With PBEsol on HSE06 geometries, we obtain for chlorine on the oxygen site paired with silicon on the zirconium site in monoclinic ZrO2 (space group P21/c, no. 14) (charge 0, spin 1/2, on the O site with 3 Zr at a mean 2.09 Å, about C1 symmetry, nucleus: Zr with 7 O at 2.05 to 2.32 Å, 5.65 Å from the atom with the most spin) (remark: not checked against measurements; this charge is never the stable one) an e²qQ/h (⁹¹Zr) of -25.3 MHz.